Calculated properties

tetragonal (P42/nmc) HfO2 with Nb on 3.12% of the cation sites and N on 1.56% of the anion sites, stress-free, one quasi-random Hf31NbO63N cell
functional: r2SCAN+rVV10
average Bader charge of Nb: 2.73 e
average Bader charge of Hf: 2.74 e
average Bader charge of O: -1.37 e
average Bader charge of N: -1.57 e

polar o-phase of Hf0.5Zr0.5O2 (space group Pca2_1) doped with Nb at 12.5% of cation sites and charge-balanced by vacancies on 3.12% of cation sites, zero stress, one Zr14Hf13Nb4O64 special quasirandom structure (SQS)
functional: r2SCAN+rVV10
average Bader charge of Nb: 2.86 e
average Bader charge of Hf: 2.73 e
average Bader charge of Zr: 2.69 e
average Bader charge of O: -1.32 e

monoclinic (P21/c) ZrO2 with Nb on 12.5% of the cation sites and compensating vacancies on 3.12% of the cation sites, stress-free, one quasi-random Zr27Nb4O64 cell
functional: r2SCAN+rVV10
average Bader charge of Nb: 2.84 e
average Bader charge of Zr: 2.68 e
average Bader charge of O: -1.31 e